Calculated properties

HgCu8 in I4/mmm, no. 139 was studied in DFT-PBEsol, where its bulk modulus equals 155 GPa.